Calculated properties

According to r²SCAN on HSE06 geometries, the Be-As pair (Be(Si)–As(Si)) in 4H-carborundum (4H polytype, charge 0, spin 1/2, on the hexagonal site of Si and the quasi-cubic site of Si, about C1 symmetry, nucleus: Be with 3 C at 1.81 to 1.84 Å, part of the defect, 2.26 Å from the atom with the most spin) has a ⁹Be isotropic hyperfine interaction constant a of 3.77 MHz, a ⁹Be anisotropic hyperfine parameter b (A∥ = a + 2b) of -1.45 MHz, a C_Q(⁹Be) of 1.57 MHz and an atomic spin population (Voronoi partitioning) of 0.052 electrons.
According to PBEsol on HSE06 geometries, the N-Be pair (N(B)–Be(B)) in h-boron nitride in P6_3/mmc, No. 194 (at the measured lattice, charge 0, spin 1/2, about Cs symmetry, nucleus: Be with 3 N at 1.53 to 1.59 Å, part of the defect, 2.55 Å from the atom with the most spin) has a ⁹Be isotropic hyperfine interaction constant a of 0.89 MHz, a ⁹Be anisotropic hyperfine parameter b (A∥ = a + 2b) of -0.45 MHz, a C_Q(⁹Be) of 2.27 MHz and an atomic spin population (Voronoi partitioning) of 0.011 electrons.
According to HSE06 hybrid DFT, the Be-Fe pair (Be(i)–Fe(Ga)) in hexagonal gallium mononitride (charge +2, spin 5/2, about Cs symmetry, nucleus: Be with 3 N at 1.66 to 1.67 Å and 6 Ga at 2.26 to 2.61 Å, part of the defect, 3.75 Å from the atom with the most spin) has a ⁹Be isotropic hyperfine interaction constant a of -1.10 MHz, a ⁹Be anisotropic hyperfine parameter b (A∥ = a + 2b) of -0.27 MHz, a C_Q(⁹Be) of 1.81 MHz, a quadrupolar asymmetry parameter η_Q of 0.08, an atomic spin population (Voronoi partitioning) of 0.016 electrons and an integrated s spin density inside the atomic PAW sphere of 0.004 electrons.